With r2SCAN meta-GGA, we obtain for Ti₄O₅ (I4/m) a volume of 10 Å³ per atom.
Calculations on MgAl10O16 (R3m) with derived from diffusion Monte Carlo on cohesion (with LDA's fixed nodes) and from the RPA on formation and cohesion (on r2SCAN's orbitals) yield a shortfall of the RPA's cohesive energy of 0.28 eV per atom.
Calculations on Ni₄FeGeTe₂ (R3m) with r2SCAN meta-GGA (remark: the magnetic order is undecided) yield a magnetic moment of 0.0 μB per atom.
With r2SCAN meta-GGA, we obtain for CdCs₂Ge₄ (Pmmn) (NM calculation) a density of 4.29 g/cm³ and a cohesive energy of 2.76 eV/atom.
With the RPA on formation and cohesion (on r2SCAN's orbitals), we obtain for BAsO3 (R3) a formation energy by the RPA of -1.89 eV per atom and a cohesive energy by the RPA of 5.04 eV per atom.
With r2SCAN+U, we obtain for Ti₃Cs₄₅O₂₈ (R3) a formation energy of -1.4 eV per atom.
Calculations on Hf₄La₃N₃ (P312) with r2SCAN meta-GGA yield a formation energy of -1.1 eV per atom.
Calculations on ZrBi₂CaS₆ (Fdd2) with r2SCAN meta-GGA yield a magnetic moment of 0.0 μB per atom.